{"formula": "Mo15Si2Sb10", "sg": "Cm", "case": "near pair", "xc": "r²SCAN+SOC", "average DOS within approximately ±0.4 eV of the Fermi level [states/eV per atom]": 0.522}
{"formula": "La3Rh4Ga2", "sg": "C2/m", "case": "neutral Rh-on-Ga antisite, 27-atom cell", "xc": "DFT-HSE06", "average DOS within approximately ±0.4 eV of the Fermi level [states/eV per atom]": 0.491}
{"formula": "ZrVN2", "sg": "I41/amd", "case": "substitutional Co on the vanadium site (Co(V)), on 1 of 8 sublattice sites", "xc": "DFT-r2SCAN", "remark": "not the ground state", "average DOS within approximately ±0.4 eV of the Fermi level [states/eV per atom]": 0.488, "spin polarization ratio near the Fermi energy [%]": 52.90, "total magnetization of the cell [μB]": 17.51, "maximum atom-resolved spin moment [μB]": 2.180}
{"formula": "Hf6Al2N", "sg": "Fm-3m", "case": "neutral interstitial H (H(i)), calculated in a cell of 36 atoms", "xc": "optB88-vdW", "average DOS within approximately ±0.4 eV of the Fermi level [states/eV per atom]": 0.677}
{"formula": "Pd3CuGa2", "sg": "Ibam", "xc": "DFT-HSE06", "average DOS within approximately ±0.4 eV of the Fermi level [states/eV per atom]": 0.213}
{"formula": "SrAg2Zn", "sg": "R3m", "xc": "DFT-PBEsol", "average DOS within approximately ±0.4 eV of the Fermi level [states/eV per atom]": 0.424}
{"formula": "Sr3ZnN", "sg": "Pm-3m", "case": "neutral Zn monovacancy (V(Zn)), calculated in a cell of 35 atoms", "xc": "r²SCAN+SOC", "average DOS within approximately ±0.4 eV of the Fermi level [states/eV per atom]": 0.692}
{"formula": "Ir4Cu", "sg": "I4/m", "xc": "r²SCAN+rVV10", "average DOS within approximately ±0.4 eV of the Fermi level [states/eV per atom]": 0.881}
{"formula": "YAu2Si2", "sg": "I4/mmm", "case": "neutral Y monovacancy (V(Y)), calculated in a cell of 25 atoms", "xc": "DFT-r2SCAN", "average DOS within approximately ±0.4 eV of the Fermi level [states/eV per atom]": 0.269}
{"formula": "Pt2Ag3", "sg": "R-3m", "xc": "optB86b-vdW", "average DOS within approximately ±0.4 eV of the Fermi level [states/eV per atom]": 0.408}
{"formula": "Nb17ReN18", "sg": "R3m", "xc": "vdW-DF2", "average DOS within approximately ±0.4 eV of the Fermi level [states/eV per atom]": 0.185}
{"formula": "Ti4C3Bi", "sg": "P63/mmc", "xc": "r²SCAN+SOC", "average DOS within approximately ±0.4 eV of the Fermi level [states/eV per atom]": 0.469}
{"formula": "Ti4GaGe7", "sg": "C2", "case": "substitutional Si on the Ge site (Si(Ge)) (site 1 of 5), on 1 of 28 sublattice sites", "xc": "DFT-HSE06", "average DOS within approximately ±0.4 eV of the Fermi level [states/eV per atom]": 0.210}
{"formula": "Ni5Si3", "sg": "P63/mcm", "case": "neutral Ni monovacancy (V(Ni)) (5-fold site), calculated in a cell of 32 atoms", "xc": "optB88-vdW", "remark": "doubtful: the average over energy may be far from the value at the Fermi level itself, and can even change the other way", "average DOS within approximately ±0.4 eV of the Fermi level [states/eV per atom]": 0.377}
{"formula": "ScPtGa", "sg": "P-6m2", "case": "substitutional Mg on the Sc site (Mg(Sc)), on 1 of 12 sublattice sites", "xc": "DFT-PBEsol", "average DOS within approximately ±0.4 eV of the Fermi level [states/eV per atom]": 0.586}
{"formula": "V2Ir9Cu", "sg": "P4/mmm", "case": "neutral Ir monovacancy (v(Ir)) (site 4 of 4), calculated in a cell of 48 atoms", "xc": "DFT-r2SCAN", "average DOS within approximately ±0.4 eV of the Fermi level [states/eV per atom]": 0.758}